Within r²SCAN+D3(BJ)-ATM, Br<sub>2</sub>NbSe<sub>2</sub> (C2/m) is found to have an energy of formation of -1.01 eV/atom.
BaScSi (P4/nmm) was studied in r²SCAN, where its energy of formation equals -0.56 eV/atom.
Within MACE-MPA-0 (machine-learned potential), Co<sub>7</sub>Pd<sub>3</sub> (P-6m2) is found to have an energy of formation of 0.09 eV/atom.
Within HSE06, CdHg<sub>2</sub>SeTe<sub>2</sub> (Cmc2<sub>1</sub>) (remark: doubtful: it includes the strain energy of another functional's geometry) is found to have an energy of formation of -0.40 eV/atom.
Within PBEsol, AgF<sub>6</sub>K (R-3m) is found to have an energy of formation of -1.37 eV/atom.
Within LDA, Au<sub>3</sub>C<sub>6</sub>KNa<sub>2</sub> (C2/m) (remark: doubtful: it includes the strain energy of another functional's geometry) is found to have an energy of formation of 0.39 eV/atom.
TaW2Mo (Immm) was studied in PBEsol, where its energy of formation equals -0.12 eV/atom.
Within BEEF-vdW, Rh<sub>2</sub>W (I4<sub>1</sub>/amd) (remark: doubtful: it includes the strain energy of another functional's geometry) is found to have an energy of formation of -0.15 eV/atom.
AsSb<sub>4</sub>Te<sub>7</sub> (P-3m1) was studied in rVV10, where its energy of formation equals -0.06 eV/atom.
CuY<sub>3</sub> (P4/mmm) was studied in HSE06 (remark: doubtful: it includes the strain energy of another functional's geometry), where its energy of formation equals -0.08 eV/atom.
A two-dimensional crystal of Pt<sub>2</sub>Se<sub>8</sub>SnTi (Cm) (1 layer) was studied in r²SCAN (remark: doubtful: it includes the strain energy of another functional's geometry), where its energy of formation equals -0.63 eV/atom.
Within PBEsol, ordered Ba<sub>1.5</sub>Sr<sub>0.5</sub>Sb<sub>2</sub>O<sub>7</sub> (Amm2) is found to have an energy of formation of -2.09 eV/atom.